Calculated properties

Q: What does LAK on r2SCAN geometries give for an O atom (bonded to 1 In and 3 Zn at 1.92 to 2.13 Å) in amorphous In-Zn oxide (In:Zn = 1:2) (defect-free, quenched sample 7) (remark: such values missed their lab check; a learned potential made the glass)?
A: The quadrupole coupling C_Q of ¹⁷O is -1.18 MHz.

Q: What does LAK on r2SCAN geometries give for an O atom (bonded to 2 In and 1 Ga; 2.92 Å from the defect) at interstitial H (charge +1; as a hydroxyl; nearest metals In at 2.6 Å, In at 2.7 Å, In at 2.7 Å, Ga at 2.8 Å and In at 3.0 Å) in In-Ga-Zn oxide (amorphous, 3:2:1 metal atomic ratio) (remark: such values missed their lab check; a learned potential made the glass)?
A: The quadrupole coupling C_Q of ¹⁷O is 4.95 MHz.

Task: estimate the LAK on r2SCAN geometries result for an O atom (bonded to 4 In at 2.18 to 2.31 Å) in amorphous In-Zn mixed oxide with a molar In-to-Zn ratio of 5:1 (defect-free, quenched sample 6) (remark: such values missed their lab check; a learned potential made the glass).
Answer: quadrupole coupling C_Q of ¹⁷O 1.63 MHz

Q: What does LAK on r2SCAN geometries give for an O atom (bonded to 2 Ga and 1 Zn; 3.59 Å from the defect) at an O vacancy holding one H (charge +1; as H on metal; the missing O was bonded to 1 Ga and 2 Zn; nearest metals Zn at 1.6 Å, Zn at 1.9 Å, Ga at 2.8 Å, Ga at 3.2 Å and Ga at 3.4 Å) in amorphous Ga-Zn mixed oxide with a molar Ga-to-Zn ratio of 1:1 (remark: such values missed their lab check; a learned potential made the glass; includes a lasting rearrangement of the glass)?
A: The quadrupole coupling C_Q of ¹⁷O is 5.26 MHz.

Q: What does DFT-r2SCAN give for an O atom (bonded to 1 In and 3 Ga; to 1 In and 2 Ga without the defect; 3.81 Å from the defect) at an O vacancy (charge +2; the missing O was bonded to 3 In and 1 Ga; nearest metals Ga at 2.3 Å, In at 2.3 Å, In at 2.4 Å, In at 2.7 Å and Ga at 2.9 Å) in amorphous In-Ga oxide (In:Ga = 1:2) (remark: such values missed their lab check; a learned potential made the glass; the sign means little, as η is near 1)?
A: The quadrupole coupling C_Q of ¹⁷O is 3.12 MHz and the field-gradient asymmetry η is 0.94.

Task: estimate the r2SCAN with semicore states result for an O atom (bonded to 4 In and 1 Ga at 2.10 to 2.61 Å) in In-Ga-Zn oxide (amorphous, 1:2:1 metal atomic ratio) (defect-free, quenched sample 7) (remark: such values missed their lab check; a learned potential made the glass).
Answer: quadrupole coupling C_Q of ¹⁷O 1.92 MHz

Q: What does LAK on r2SCAN geometries give for an O atom (bonded to 3 Ga; 3.53 Å from the defect) at an O vacancy (charge 0; the missing O was bonded to 2 Ga and 1 Zn; nearest metals Ga at 1.5 Å, Ga at 1.6 Å, Zn at 2.7 Å, Ga at 3.0 Å and Ga at 3.5 Å) in amorphous In-Ga-Zn oxide (In:Ga:Zn = 1:4:1) (remark: such values missed their lab check; a learned potential made the glass)?
A: The quadrupole coupling C_Q of ¹⁷O is 5.81 MHz.

Task: estimate the DFT-r2SCAN result for an O atom (bonded to 1 Ga and 2 Zn; 3.41 Å from the defect) at an O vacancy holding one H (charge +1; as H on metal; the missing O was bonded to 1 Ga and 3 Zn; nearest metals Ga at 1.7 Å, Zn at 2.2 Å, Zn at 2.3 Å, Zn at 2.6 Å and Zn at 3.4 Å) in amorphous Ga-Zn mixed oxide with a molar Ga-to-Zn ratio of 1:2 (remark: such values missed their lab check; a learned potential made the glass).
Answer: quadrupole coupling C_Q of ¹⁷O 4.74 MHz and field-gradient asymmetry η 0.30

Task: estimate the DFT-r2SCAN result for an O atom (bonded to 1 In and 2 Ga; 3.02 Å from the defect) at an O vacancy holding one H (charge -1; as H on metal; the missing O was bonded to 1 In and 2 Ga; nearest metals Ga at 1.4 Å, Ga at 1.6 Å, In at 2.4 Å, Ga at 2.9 Å and Ga at 3.4 Å) in amorphous In-Ga mixed oxide with a molar In-to-Ga ratio of 1:5 (remark: such values missed their lab check; a learned potential made the glass; metals trap two of the electrons, and in HSE06 such forms are almost never as stable as charge +1).
Answer: quadrupole coupling C_Q of ¹⁷O 4.33 MHz and field-gradient asymmetry η 0.78

Task: estimate the r2SCAN with semicore states result for an O atom (bonded to 2 Ga and 1 Zn at 1.83 to 1.95 Å) (the lower in coupling of 2 such) in amorphous Ga-Zn mixed oxide with a molar Ga-to-Zn ratio of 5:1 (defect-free, quenched sample 8) (remark: such values missed their lab check; a learned potential made the glass).
Answer: quadrupole coupling C_Q of ¹⁷O 4.55 MHz

Task: estimate the HSE06 on r2SCAN geometries result for an O atom (bonded to 1 In and 2 Ga; 2.65 Å from the defect) at an O vacancy holding one H (charge -1; as H on metal; the missing O was bonded to 1 In and 2 Ga; nearest metals Ga at 1.7 Å, In at 1.8 Å, Ga at 2.1 Å, Ga at 3.0 Å and Ga at 3.5 Å) in amorphous In-Ga-Zn oxide (In:Ga:Zn = 2:3:1) (remark: such values missed their lab check; a learned potential made the glass; the structure isn't a minimum in HSE06; metals trap two of the electrons, and in HSE06 such forms are almost never as stable as charge +1; includes a lasting rearrangement of the glass).
Answer: quadrupole coupling C_Q of ¹⁷O 5.11 MHz

Q: What does LAK on r2SCAN geometries give for an O atom (bonded to 3 In; 3.69 Å from the defect) at interstitial H (charge -1; as a hydroxyl; nearest metals In at 2.6 Å, In at 2.8 Å, In at 2.8 Å, In at 2.8 Å and In at 3.2 Å) in amorphous In-Zn mixed oxide with a molar In-to-Zn ratio of 2:1 (remark: such values missed their lab check; a learned potential made the glass; it may ionize in a larger cell; metals trap two of the electrons, and in HSE06 such forms are almost never as stable as charge +1; includes a lasting rearrangement of the glass)?
A: The quadrupole coupling C_Q of ¹⁷O is 4.34 MHz.

Q: What does LAK on r2SCAN geometries give for an O atom (bonded to 2 Ga and 1 Zn at 1.78 to 2.02 Å) in amorphous Ga-Zn mixed oxide with a molar Ga-to-Zn ratio of 2:1 (defect-free, quenched sample 7) (remark: such values missed their lab check; a learned potential made the glass)?
A: The quadrupole coupling C_Q of ¹⁷O is 5.24 MHz.

Q: What does HSE06 on r2SCAN geometries give for an O atom (bonded to 1 In, 1 Ga and 2 Zn; 2.75 Å from the defect) at an O vacancy with one H 2.7 Å away (charge -1; as H on metal; the missing O was bonded to 2 In and 1 Ga; the metals nearest to the vacant site are In at 1.5 Å, Ga at 1.7 Å, In at 2.9 Å, Zn at 3.2 Å and In at 3.3 Å) in In-Ga-Zn oxide (amorphous, 3:1:1 metal atomic ratio) (remark: such values missed their lab check; a learned potential made the glass; metals trap two of the electrons, and in HSE06 such forms are almost never as stable as charge +1; includes a lasting rearrangement of the glass)?
A: The quadrupole coupling C_Q of ¹⁷O is 3.30 MHz.

Task: estimate the DFT-r2SCAN result for an O atom (of a hydroxyl; neighbours Ga at 1.92 Å (which has 4 O), In at 2.17 Å (5 O); H at 0.974 Å; 0.97 Å from the defect) at interstitial H (charge -1; as a hydroxyl; nearest metals Ga at 2.4 Å, In at 2.7 Å, In at 2.8 Å, Ga at 3.0 Å and Ga at 3.1 Å) in amorphous In-Ga mixed oxide with a molar In-to-Ga ratio of 1:1 (remark: such values missed their lab check; a learned potential made the glass; it may ionize in a larger cell; metals trap two of the electrons, and in HSE06 such forms are almost never as stable as charge +1; the sign means little, as η is near 1).
Answer: quadrupole coupling C_Q of ¹⁷O -6.85 MHz and field-gradient asymmetry η 0.85

Q: What does DFT-r2SCAN give for an O atom (bonded to 3 In; 3.90 Å from the defect) at two interstitial H from a split H2 (charge 0; as one H on metal and a hydroxyl; the metals nearest to either H are In at 1.7 Å, In at 2.7 Å, In at 2.8 Å, In at 2.9 Å and In at 3.2 Å) in amorphous In$_2$O$_3$ (a-In$_2$O$_3$) (remark: such values missed their lab check; a learned potential made the glass; includes a lasting rearrangement of the glass)?
A: The quadrupole coupling C_Q of ¹⁷O is 6.12 MHz and the field-gradient asymmetry η is 0.26.

Task: estimate the LAK on r2SCAN geometries result for an O atom (bonded to 2 Ga and 2 Zn; to 1 Ga and 2 Zn without the defect; 2.64 Å from the defect) at interstitial H (charge -1; as H on metal; nearest metals Zn at 1.6 Å, Zn at 1.8 Å, Ga at 2.5 Å, Zn at 3.1 Å and Zn at 3.3 Å) in In-Ga-Zn oxide (amorphous, 1:3:6 metal atomic ratio) (remark: such values missed their lab check; a learned potential made the glass; usually not the lowest form at this charge).
Answer: quadrupole coupling C_Q of ¹⁷O -2.14 MHz

Q: What does LAK on r2SCAN geometries give for an O atom (bonded to 1 In, 1 Ga and 2 Zn; 3.12 Å from the defect) at two interstitial H from a split H2 (charge 0; as one H on metal and a hydroxyl; the metals nearest to either H are Zn at 1.6 Å, Ga at 2.4 Å, Zn at 2.5 Å, Ga at 2.6 Å and Zn at 2.7 Å) in low-density amorphous structure of InGaZnO$_4$ at 5.53 grams per cubic centimetre (remark: such values missed their lab check; a learned potential made the glass)?
A: The quadrupole coupling C_Q of ¹⁷O is -4.30 MHz.

Q: What does HSE06 on r2SCAN geometries give for an O atom (neighbours Ga at 1.95 Å (which has 3 O), Zn at 1.96 Å (4 O), Ga at 1.96 Å (5 O), Zn at 2.07 Å (4 O); 3.03 Å from the defect) at an O vacancy with one H 2.8 Å away (charge -1; as H on metal; the missing O was bonded to 1 Ga and 2 Zn; the metals nearest to the vacant site are Zn at 1.5 Å, Ga at 1.6 Å, Zn at 1.9 Å, Zn at 3.2 Å and Zn at 3.5 Å) in amorphous Ga-Zn mixed oxide with a molar Ga-to-Zn ratio of 1:5 (remark: such values missed their lab check; a learned potential made the glass; metals trap two of the electrons, and in HSE06 such forms are almost never as stable as charge +1)?
A: The quadrupole coupling C_Q of ¹⁷O is -3.48 MHz and the field-gradient asymmetry η is 0.84.

Q: What does HSE06 on r2SCAN geometries give for an O atom (bonded to 3 In; 3.45 Å from the defect) at an O vacancy (charge 0; the missing O was bonded to 4 In; nearest metals In at 1.8 Å, In at 1.9 Å, In at 2.4 Å, In at 2.5 Å and Ga at 3.5 Å) in amorphous In-Ga mixed oxide with a molar In-to-Ga ratio of 2:1 (remark: such values missed their lab check; a learned potential made the glass)?
A: The quadrupole coupling C_Q of ¹⁷O is 3.66 MHz.

Task: estimate the DFT-r2SCAN result for an O atom (of a hydroxyl; neighbours Zn at 2.03 Å (which has 4 O), In at 2.28 Å (5 O), In at 2.28 Å (5 O); H at 0.986 Å; 0.99 Å from the defect) at an O vacancy holding two H (charge 0; as one H on metal and a hydroxyl; the missing O was bonded to 2 In and 1 Ga; nearest metals Ga at 1.9 Å, In at 2.3 Å, In at 2.5 Å, Zn at 3.2 Å and Zn at 3.8 Å) in In-Ga-Zn oxide (amorphous, 5:1:6 metal atomic ratio) (remark: such values missed their lab check; a learned potential made the glass; it may ionize in a larger cell).
Answer: quadrupole coupling C_Q of ¹⁷O -5.06 MHz and field-gradient asymmetry η 0.15